Within rev-vdW-DF2, Ta(CH3)3Cl2* dissociation into Ta(CH2)(CH3)2Cl2* and H* on Al-terminated Al3Ta(110) with 7.2 preadsorbed Cl atoms per nm² (slab cell with a surface area of 1.4 nm²) (remark: the layer has a lower arrangement that the search missed; the surface itself rearranges; counts from the reactant's rearranged layer; may include a further rebuilding of the surface; a lower path may have been missed) is found to have a C-H distance in the transition state (breaking bond) of 1.97 Å, a magnitude of the transition state's imaginary frequency (rigid slab) of 631 cm-1, a net Bader charge on the adsorbate in the transition state of -0.87 e and a zero-point correction to the forward barrier of -0.22 eV. Within RPBE at r2SCAN's lattice, O_i in hexagonal gallium nitride (charge -2, C3v symmetry, local vibrational mode: the 3rd highest of 3 found about its light atoms, degenerate, in a phonon gap) (remark: its lab check passed, but had no case like this) is found to have a harmonic wavenumber of 410 cm-1.